| crystal | symmetry | system | functional | remark | result |
|---|---|---|---|---|---|
| hydroxylated monoclinic HfO2(-111), with 2.3 terminal OH, 2.3 bridging OH and 2.3 H2O per nm² | - | C atom (bonded to O and 2 C, and to O of the surface) of intact adsorbed hexafluoroacetylacetone (enol), coverage 0.76 per nm² | PBEsol ΔSCF on r²SCAN+rVV10 geometries | not checked against measurements; at best metastable, as a reacted form is lower; a bond of the surface opens | C 1s core-level shift (CLS) with respect to the C atom of the free Hhfac molecule that is bonded to O and 2 C and lies 1.31, 1.36 and 1.52 Å from its heavy neighbours -0.93 eV |
| zinc-blende gallium monophosphide | - | silicon at the gallium position paired with interstitial hydrogen, charge 0, atom: P with 1 Si at 2.28 Å and 3 Ga at 2.37 to 2.38 Å, 2.3 Å from the defect | PBEsol ΔSCF on r²SCAN geometries | such values missed their lab check, which had only other elements; one k-point can split like atoms by about 0.3 eV | ΔBE(P 2p) vs. defect-free bulk 0.13 eV |
| dissociation of adsorbed SiH₄ into SiH₃* and H* on the Ru/Si-terminated (110) surface of CsCl-type RuSi at a Cl precoverage of 8.2 nm⁻² | - | 0.97 nm² cell | harmonic transition-state theory on optB88-vdW//rev-vdW-DF2 | the same calculation in rev-vdW-DF2 missed its lab check on clean surfaces' barriers; the surface itself rearranges; the layer has a lower arrangement that the search missed; the layer rearranges into a higher form than its reference, and a lower one may exist; the search may have missed a lower arrangement of the layer | 200 °C forward rate constant, log10(k/s⁻¹) 8.9; 300 °C forward rate constant, log10(k/s⁻¹) 9.7; 400 °C forward rate constant, log10(k/s⁻¹) 10.2 |
| isolated Ir adatom at the A-type step (square microfacet) of Ni(111) | - | - | r²SCAN+rVV10 | this method missed its lab check on metal adatoms | ΔE_ads at the bottom of the step, from the free atom (negative for exothermic adsorption) -6.611 eV |
| alpha-Al2O3 | R-3c | N on O's site next to Zr on Al's site, charge -1, C1 symmetry | PBEsol at r²SCAN's lattice | - | average distance between the defect N atom and 2 neighboring Al atoms 1.836 angstrom |
| the reaction CO2* → CO* + O* on Mo(321) precovered with 9.0 CO per nm² | - | 1.11 nm² cell | harmonic transition-state theory on r²SCAN+rVV10//rev-vdW-DF2 | the same calculation in rev-vdW-DF2 missed its lab check on clean surfaces' barriers; the layer has a lower arrangement that the search missed; the barrier may be far too high, as the path may not begin at the reactant's lowest pose; the layer rearranges into a higher form than its reference, and a lower one may exist; the search may have missed a lower arrangement of the layer; any barrier to entering the layer is left out | log10 of the probability of reaction per impinging gas molecule at 300 °C, provided the layer does not block it 0.0 |
| HCHO(ads) → CH₂(ads) + O(ads) on MeCp-covered Rh(111) (1.9 MeCp/nm²) | - | 1.57 nm² cell | rev-vdW-DF2 | - | C-O bond length in the transition state (breaking bond) 2.08 angstrom; magnitude of the TS imaginary frequency with the slab atoms held fixed 407 1/cm; net adsorbate charge at the transition state from Bader analysis -0.76 e; zero-point vibrational energy correction to the forward reaction barrier -0.08 eV |
| diffusion of the interstitial H along the coincidence interface of Al-terminated θ-CuAl2(001) with Ta-terminated WC-type TaN(0001) | - | matched at 3:15 surface cells, rotated by 15°, TaN strained by 0.1% and -3.7% | DFT (PBEsol) | the same calculation in r2SCAN missed its lab check; an idealized interface | activation energy for migration along [010] 0.68 eV; activation energy for migration along [1̄00] 0.68 eV; lowest activation energy for migration along the boundary minus that in the bulk 0.67 eV; migration barrier in the easiest direction minus the bulk's, plus the segregation energy 0.19 eV |
| YAG (yttrium aluminium garnet) | - | calcium at the aluminum position, on the 16a site with 6 O neighbours at a mean 1.92 Å | DD-RSH-CAM | this method missed its lab check | most positive thermodynamically stable charge state 1 e; lowest stable charge state -1 e |
| AuAl2 | Fm-3m | free-standing 1.49 nm diameter [110] nanowire, 41 atoms per repeat, as Al27Au14 | PBEsol on rescaled r²SCAN geometries | partly reconstructed from the ideal cut | Fermi-level DOS per atom 0.393 states/(eV atom) |
| gaseous NbF4(NEtMe) | - | name: (ethylmethylamido)tetrafluoroniobium | B2GP-PLYP-D3(BJ)//ωB97X-D3(BJ) | not checked against measurements; the ion is at best metastable | IE_ad 8.82 eV |
| polar Pca2_1 Hf₀.₅Zr₀.₅O₂(001) slab between the Ti faces of two TiN(111) electrodes shorted together | - | 8 cation planes thick, ordered alloy, rock-salt TiN strained to fit the film, abrupt single-domain model, polarization counted from cubic fluorite, with 1/2 O removed for each outermost cation at its top interface, polarized away from the top interface | r²SCAN+rVV10 | the same calculation in HSE06 missed its lab check; the film became distorted at an interface | electron Schottky barrier height with polarization pointing toward the interface 0.42 eV |
| ditantalum carbide | P3̄m1, trigonal | calcium at the tantalum position | PBEsol on r²SCAN geometries | not checked against measurements | solution energy of Ca relative to bulk Ca and bulk Ta 3.55 eV |
| reaction Hf(MeCp)2* → Hf(cyclo[C(CH2)CHCHCHCH])(MeCp)* + H* on Si-terminated HfSi(210) (axes b < c < a) | - | - | harmonic transition-state theory on RPBE//rev-vdW-DF2 | the barrier may be too low, as DFT didn't follow the whole path | 200 °C forward rate constant, log10(k/s⁻¹) 6.6; 300 °C forward rate constant, log10(k/s⁻¹) 7.7; 400 °C forward rate constant, log10(k/s⁻¹) 8.5 |
| wurtzite GaN | P63mc | Au on Ga's site, charge 0, spin 1, about Cs symmetry, nucleus: Ga with 4 N at 1.93 to 1.95 Å, 3.34 Å from the atom with the most spin | DD-PBE0 on HSE06 geometries | the ground state is unsure | nuclear quadrupole coupling constant (NQCC) of gallium-69 6.38 MHz; site spin magnetisation (Voronoi-cell integration) 0.002 electrons |
| α-quartz SiO₂(101̄0) at a vicinal silanol density of 7.6 nm⁻² | - | reaction O-H* + WF6 → O-WF5* + HF (first ligand exchange), 1.31 nm² cell | HSE06-D3(BJ)//r²SCAN+rVV10 | not checked against measurements | energy of adsorption before reaction, with negative values for bound states -0.36 eV; E(separated products) − E(separated reactants) 0.03 eV; reaction energy from separated reactants to adsorbed products, before desorption 0.17 eV; desorption energy of the gaseous product -0.14 eV |